Computed values

PBEsol run on 4H-germanium, uniaxial strain ∥ [11-20]: -1.6% finished: energy difference ΔE with respect to the unstrained lattice = 2.165 meV per atom, longitudinal stress in uniaxial tension (+) or compression (−) = -1.905 GPa
PET-MAD-S 1.6 (machine-learned potential) run on ZnSnP2 (zinc tin phosphide) [P-4m2], +1.6% equibiaxial strain in (001) finished: energy difference ΔE with respect to the unstrained lattice = 3.557 meV per atom, half-trace of the in-plane stress tensor (compression negative) = 1.553 GPa